First-principles data

compound, case, theory, remark, thermochemical reaction threshold ΔE(0 K) [eV]
gas-phase DEA reaction TiCl₃(OH) + e⁻ → TiCl₂(OH) + Cl⁻, -, PBE0-D3(BJ)//ωB97X-D3(BJ), not checked against measurements, 0.35
the gas-phase ion-pair formation e⁻ + Ga(Me-amd) → Ga⁺ + Me-amd⁻ + e⁻, "Me-amd: N,N'-dimethylacetamidinato", PBE0-D3(BJ)//ωB97X-D3(BJ), not checked against measurements, 8.03
W(CO)(PH₃)⁻ formation from gaseous W(CO)₂(PH₃) by electron-induced dipolar dissociation with loss of CO⁺, -, B2GP-PLYP-D3(BJ)//ωB97X-D3(BJ), not checked against measurements, 15.82
the gas-phase dissociative electron attachment e⁻ + TiMeCl2 → TiCl2 + CH3⁻, -, B2GP-PLYP-D3(BJ)//ωB97X-D3(BJ), not checked against measurements, 2.50
gas-phase dissociative electron attachment e⁻ + Ta(NtBu)(NEtMe) → Ta(NtBu) + NEtMe⁻, -, ωB97M-V//ωB97X-D3(BJ), not checked against measurements, 3.09
gas-phase dissociative ionization e⁻ + ZnMe(NSi2H6) → Zn(NSi2H6) + CH3⁺ + 2 e⁻, -, ωB97M-V//ωB97X-D3(BJ), not checked against measurements, 13.02
gas-phase DEA reaction RhCl(PF₃)₂ + e⁻ → Rh(PF₃)₂ + Cl⁻, -, B2GP-PLYP-D3(BJ)//ωB97X-D3(BJ), not checked against measurements, 0.19
gas-phase dissociative electron attachment e⁻ + RhCp(PH3) → Rh(PH3) + Cp⁻, -, PBE0-D3(BJ)//ωB97X-D3(BJ), not checked against measurements; a ground state's spin is unsure, 1.15
gas-phase dissociative ionization e⁻ + C6F12O → i-C3F7 + CF3CF2CO⁺ + 2 e⁻, parent molecule: perfluoro(2-methyl-3-pentanone), r2SCAN-D4//ωB97X-D3(BJ), -, 11.64
the gas-phase dissociative electron attachment e⁻ + ZnH(iPr) → Zn(iPr)⁻ + H, -, CCSD(T)//ωB97X-D3(BJ), not checked against measurements, 2.43
the gas-phase dissociative electron attachment e⁻ + RhO → Rh + O⁻, -, PBE0-D3(BJ)//ωB97X-D3(BJ), not checked against measurements; a ground state's spin is unsure; an atom's spin-orbit lowering may be too small, 2.60
the gas-phase ion-pair formation e⁻ + CoCp(CO)(N2) → CoCp(N2)⁻ + CO⁺ + e⁻, -, B2GP-PLYP-D3(BJ)//ωB97X-D3(BJ), not checked against measurements; the double hybrid and the other functionals disagree; a ground state's spin is unsure, 15.94
gas-phase dissociative ionization e⁻ + BH(OtBu) → B(OtBu) + H⁺ + 2 e⁻, -, CCSD(T)//ωB97X-D3(BJ), not checked against measurements, 15.84
gas-phase DEA reaction AcOH + e⁻ → CH₂C(O)OH⁻ + H, parent molecule: acetic acid, CCSD(T)//ωB97X-D3(BJ), not checked against measurements, 2.44
gas-phase ion-pair formation e⁻ + IrCp(PF3) → IrCp⁺ + PF3⁻ + e⁻, -, B2GP-PLYP-D3(BJ)//ωB97X-D3(BJ), not checked against measurements; a ground state's spin is unsure, 9.71
gas-phase dissociative electron attachment e⁻ + CoCp(C2H4) → Co(C2H4) + Cp⁻, -, PBE0-D3(BJ)//ωB97X-D3(BJ), not checked against measurements; a ground state's spin is unsure, 2.21
the gas-phase dissociative electron attachment e⁻ + MoMeCl5 → MoMeCl4⁻ + Cl, -, B2GP-PLYP-D3(BJ)//ωB97X-D3(BJ), not checked against measurements, -2.00
gas-phase dissociative electron attachment e⁻ + TaCl4(dmp) → TaCl4⁻ + dmp, dmp: 3-dimethylaminopropyl, B2GP-PLYP-D3(BJ)//ωB97X-D3(BJ), not checked against measurements; a ground state's spin is unsure, 1.71
gas-phase ion-pair formation e⁻ + TaCl5(NCMe) → TaCl4(NCMe)⁺ + Cl⁻ + e⁻, NCMe: acetonitrile, r2SCAN-D4//ωB97X-D3(BJ), not checked against measurements, 6.46
gas-phase DEA reaction BCl₂(OSiH₃) + e⁻ → BCl(OSiH₃) + Cl⁻, -, CCSD(T)//ωB97X-D3(BJ), not checked against measurements, 1.58
SnH₂⁺ (weakly bound adduct) + H + 2e⁻ channel in electron-impact ionization of gas-phase SnH₃, -, ωB97M-V//ωB97X-D3(BJ), not checked against measurements, 9.75
gas-phase reaction e + Al(CF₃) → Al⁺ + CF₃ + 2e, -, B2GP-PLYP-D3(BJ)//ωB97X-D3(BJ), not checked against measurements, 8.88
gas-phase dissociative ionization e⁻ + GeH(vinyl) → Ge(vinyl) + H⁺ + 2 e⁻, -, ωB97M-V//ωB97X-D3(BJ), not checked against measurements, 16.39
gas-phase ion-pair formation e⁻ + TaCl(NMe2) → TaCl⁺ + NMe2⁻ + e⁻, -, B2GP-PLYP-D3(BJ)//ωB97X-D3(BJ), not checked against measurements; a ground state's spin is unsure, 11.36
"I⁻ formation from gaseous SiHI by electron-induced ion-pair dissociation, leaving SiH⁺", -, CCSD(T)//ωB97X-D3(BJ), not checked against measurements, 7.92
gas-phase dissociative ionization e⁻ + IrCp(NCMe) → IrCp + MeCN⁺ + 2 e⁻, NCMe: acetonitrile, ωB97M-V//ωB97X-D3(BJ), not checked against measurements, 13.55
the gas-phase dissociative electron attachment e⁻ + HfCl(NH2) → HfCl⁻ + NH2, -, PBE0-D3(BJ)//ωB97X-D3(BJ), not checked against measurements; the spin-orbit correction may lower a closed shell slightly too much, 4.01
Si⁺ production in the gas phase through e⁻ + SiBr → Si⁺ + Br + 2e⁻, -, r2SCAN-D4//ωB97X-D3(BJ), not checked against measurements, 12.14
dissociative ionization of gaseous LaOBr into LaBr + O⁺ + 2 e⁻ by electron impact, -, ωB97M-V//ωB97X-D3(BJ), not checked against measurements; a ground state's spin is unsure; spin-contaminated, 21.45
"F⁻ formation from gaseous GaF(OH) by electron-induced ion-pair dissociation, leaving Ga(OH)⁺", -, PBE0-D3(BJ)//ωB97X-D3(BJ), not checked against measurements, 9.45
gas-phase ion-pair formation e⁻ + Ti(NMe2)(OH)2 → Ti(NMe2)(OH)⁺ + OH⁻ + e⁻, -, B2GP-PLYP-D3(BJ)//ωB97X-D3(BJ), not checked against measurements, 9.67
"H⁻ formation from gaseous BH₂Br by electron-induced ion-pair dissociation, leaving BHBr⁺", -, ωB97M-V//ωB97X-D3(BJ), not checked against measurements, 11.07